{"compound": "4H-silicon carbide", "space_group": "#186", "system": "(H_i–Cl_C) defect complex, at the h site of C, total magnetic moment 1 μ_B for q = +1 and 0 μ_B for q = 0, metastable configuration for q = +1", "method": "HISS + one-dimensional multiphonon theory with HSE06 coupling", "remark": "near or past the s-wave limit, so it only shows fast capture; depends on where the coupling is taken; such values missed their lab check badly, and real capture can be far faster", "electron capture cross-section σ_n at 300 K via direct multiphonon emission, defect charge q = +1 before capture [cm²]": 1.4e-13}
{"compound": "polar orthorhombic hafnium oxide", "space_group": "#29", "system": "C_O, at the O site with 4 Hf neighbors (average distance 2.18 Å), spin moment 0 μB in the +2 charge state and 1 μB in the +1 charge state, with the +1 charge state in a metastable structure", "method": "DD-r2SCAN + one-dimensional multiphonon theory with HSE06 coupling", "remark": "it has rearranged away from the named sites; from an extrapolated curve; such values missed their lab check badly, and real capture can be far faster", "electron capture cross-section σ_n at 300 K via direct multiphonon emission, defect charge q = +2 before capture [cm²]": 1.9e-15}
{"compound": "α-Al2O3", "space_group": "R-3c", "system": "Ta on Al's site, net spin 0 μB at charge +2 and 1 μB at charge +1", "method": "HSE06 + one-dimensional multiphonon theory", "remark": "from an extrapolated curve; other routes probably dominate; depends on where the coupling is taken; such values missed their lab check badly, and real capture can be far faster", "electron capture cross-section σ_n at 300 K via direct multiphonon emission, defect charge q = +2 before capture [cm²]": 1.4e-22, "electron capture cross-section σ_n at 150 K via direct multiphonon emission, defect charge q = +2 before capture [cm²]": 1.3e-22, "electron capture cross-section σ_n at 450 K via direct multiphonon emission, defect charge q = +2 before capture [cm²]": 4.1e-22, "C_n (300 K, direct multiphonon capture, defect charge q = +2 before capture) [cm³/s]": 2.7e-15, "thermal activation energy of σ_n near 300 K, electron capture at q = +2 [eV]": 0.04}